With r2SCAN, we obtain for Lu$_2$C$_3$N$_6$ in R$\bar{3}$c, #167 (-0.8% uniaxial strain along [1-100]) a lowest Γ-point phonon frequency excluding acoustic modes (imaginary reported as negative) of 51.10 1/cm, an ε$_∞$ (isotropic average) of 3.641 and a long-wavelength index of refraction (isotropic average) of 1.908.
With PBEsol, we obtain for SrAlSn$_3$ in I4mm, #107 an out-of-plane (c-axis) ρλ product of 75.89 10⁻¹⁶ Ω m².
Calculations on MgBeGe2P4 in I-4 (-2.4% biaxial strain in the (001) plane) with PBEsol yield a mean atomic volume of 19 Å³/atom.
With HSE06, we obtain for Mn$_5$SSe$_3$Te in R3m, #160 (remark: not the ground state) a net magnetic moment μ of 2.5 Bohr magnetons per atom.
With LDA, we obtain for SrCaAu$_2$Sn$_2$ in P$\bar{3}$m1, #164 a density of electronic states g(E) within roughly 0.2 eV on either side of the Fermi level of 0.337 states/eV per atom.
Calculations on LaYRuPd in F-43m with PBEsol (remark: without LO-TO splitting) yield a highest optical phonon frequency at Γ of 155 1/cm.
With PET-MAD-S 1.6 (machine-learned potential), we obtain for ordered InSb$_{0.75}$P$_{0.25}$ in Cm, #8 an incompressibility of 47 GPa.
Calculations on B$_4$NP$_2$As in Cm, #8 with PBEsol (remark: doubtful: the gap is so narrow that the bands may be inverted) yield an electron band mass of 0.37 m_0.
Calculations on InBNAs in Amm2 with rev-vdW-DF2 yield a polycrystalline shear wave velocity of 2.153 km s⁻¹ and a θ$_D$ from elastic constants of 266.9 K.
Calculations on RuO$_2$ in P4$_2$/mnm, #136 (-0.75% biaxial strain in the (001) plane) with r2SCAN yield a calculated band gap E$_g$ of 0.0 eV. Experimentally, unstrained RuO2 (rutile, P42/mnm) has a band gap of 0 eV (metallic, no gap).
Calculations on CaBiO$_3$ in R3, #146 (at 5 GPa) with r2SCAN yield a mean atomic volume of 14 Å³/atom.
Calculations on ScAlN2 in P3m1 (at 10 GPa) with G0W0+BSE yield a BSE refractive index at 589 nm of 2.394.
With PET-OMat-S (machine-learned potential), we obtain for TaPtAl in F$\bar{4}$3m, #216 a polycrystalline longitudinal sound velocity of 4.616 km s⁻¹, a polycrystalline shear wave velocity of 2.385 km s⁻¹ and a θ$_D$ from elastic constants of 300.0 K.
With MACE-MPA-0 (machine-learned potential), we obtain for ZrTaMo$_2$ in Fm$\bar{3}$m, #225 a Voigt–Reuss–Hill shear modulus of 35.45 GPa, a VRH Young's modulus of 100.8 GPa, a single-crystal elastic constant C11 of 349.4 GPa, a single-crystal elastic constant C12 of 145.7 GPa, a single-crystal elastic constant C44 of 14.19 GPa and an isotropic Poisson ratio (VRH) of 0.421.
Calculations on D022 TaPt$_3$ (on the lattice of VPt3) with r2SCAN+rVV10 yield a density of electronic states g(E) within roughly 0.2 eV on either side of the Fermi level of 0.343 states/eV per atom and a mean carrier speed at the Fermi energy of 5.955 10⁵ m/s.
Calculations on LiVTe2 in P63/mmc with SCAN0 yield a calculated smallest direct gap of 1.505 eV.